When C_{N} (site 4 of 4) in Si2GeN4 [P21/m] (1 in every 16 substituted) is calculated with PBE, the net spin magnetization integrated over the cell is 0.999 Bohr magnetons and the largest single-site spin moment (m_max) is 0.353 Bohr magnetons.